DFT results

compound; case; functional; remark; ¹¹⁵In isotropic hyperfine coupling constant [MHz]; principal ¹¹⁵In hyperfine coupling constant of least magnitude [MHz]; middle eigenvalue of the In-115 hyperfine matrix (ordered by magnitude) [MHz]; principal ¹¹⁵In hyperfine coupling constant of greatest magnitude [MHz]
amorphous InGaZnO4; "In atom (neighbours O at 2.05, 2.08, 2.13, 2.15 and 2.20 Å; nearest metal Zn at 2.98 Å; 3.14 Å from the defect) at an O vacancy holding one H (charge 0; as H on metal; the missing O was bonded to 1 In, 1 Ga and 2 Zn; nearest metals Zn at 2.0 Å, Zn at 2.0 Å, Ga at 2.5 Å, In at 2.6 Å and Ga at 3.3 Å)"; DFT-r2SCAN; "not checked against measurements; a learned potential made the glass; this method's Ga and In couplings were 30 to 70% too small in two measured radicals; the isotropic part lacks core polarization; this form is never the stable one in HSE06"; 48.4; 44.8; 45.4; 55.1